compound & system & functional & remark & result \\
\hline
near-interface As vacancy in HfO$_{2}$/GaAs(110) & interface 1 (HfO$_{2}$ on the upper (110) face of GaAs), 3.1 Å into GaAs, bonded to 4 Ga & DFT (r2SCAN) & one site in one model; the defect moves or rebonds away from this site; the same calculation in HSE06 missed its lab check & E(+1/-1) − E$_{V}$, with E$_{V}$ of GaAs 0.35 eV \\
an As vacancy with added 2 H near the interface of Al2O3 on As-terminated GaAs(001) & 0.7 Å into the GaAs from interface 1, the upper As-terminated (001) face of GaAs against Al2O3 & HISS & one site in one model; a metastable level in HSE06; the same calculation in HSE06 missed its lab check & E(+1/0) − E$_{V}$, with E$_{V}$ of GaAs 1.12 eV; E(0/-1) − E$_{V}$, with E$_{V}$ of GaAs 0.14 eV \\